Computed values

Task: estimate the r2SCAN+rVV10 result for the reaction O-H* + Ru(EtCp)(dmpd) → O-Ru(EtCp)* + Hdmpd (Ru(EtCp)(dmpd) = (2,4-dimethylpentadienyl)(ethylcyclopentadienyl)ruthenium) at a full inhibitor layer of bis(dimethylamino)dimethylsilane (bound by SiMe2(NMe2)2 + H* → SiC4H12N* + C2H7N; 2.1 per nm²), less one molecule per cell, on a-SiO$_{2}$ (4.1 OH/nm²) (1.45 nm² surface unit cell) (remark: not checked against measurements; from a constrained structure, not a true saddle; one patch of a glass that a learned potential made; the reference layer relaxed to a lower form; the slab has a lower form).
Answer: E$_{TS}$ − E(separated reactants) 0.36 eV, activation barrier relative to the adsorbed state 1.23 eV and transition-state destabilization by the inhibitor (positive if raised), inhibited minus uninhibited surface at their respective best sites 0.92 eV

Task: estimate the r2SCAN+rVV10 result for the reaction [CH3O3S]* + HfCp(NMe2)3 → NMe2* + [CH3O3S]Hf(C5H5)(NMe2)2* (HfCp(NMe2)3 = (cyclopentadienyl)tris(dimethylamido)hafnium) at a full inhibitor layer of methanesulfonic acid (bound by MeSO3H → CH3SO3* + ½ H2; 5.7 per nm²) on bare ruthenium(0001) (1.57 nm² surface unit cell) (remark: not checked against measurements; from a constrained structure, not a true saddle).
Answer: E$_{TS}$ − E(separated reactants) 5.90 eV and activation barrier relative to the adsorbed state 6.67 eV

Task: estimate the optB88-vdW//r2SCAN+rVV10 result for the reaction [C2H3O2]* + HfI4 → I* + [C2H3O2]HfI3 at a full inhibitor layer of acetic acid (bound by AcOH + NH2* → C2H3O2* + NH3; 4.3 per nm²) on amorphous Si$_{3}$N$_{4}$ film surface with NH$_{2}$ and NH site densities of 4.3 and 4.3 nm⁻², respectively (1.16 nm² surface unit cell) (remark: not checked against measurements; its edge-sharing tetrahedra may be unusually reactive; one patch of a glass that a learned potential made; the slab has a lower form).
Answer: E$_{TS}$ − E(separated reactants) 1.34 eV, activation barrier relative to the adsorbed state 2.67 eV, reaction energy from the separated reactants to the adsorbed products 0.15 eV and ΔE$_{rxn}$ (separated reactants → separated products) 0.39 eV

Q: What does optB88-vdW//r2SCAN+rVV10 give for the reaction HfCpCl3 → Hf(C5H5)Cl2* + Cl* (HfCpCl3 = trichloro(cyclopentadienyl)hafnium) at a full inhibitor layer of aniline (bound by aniline → C6H6N* + ½ H2; 2.0 per nm²) on bare W(110) (1.48 nm² cell) (remark: not checked against measurements; from a constrained structure, not a true saddle)?
A: The E$_{TS}$ − E(separated reactants) is -0.82 eV.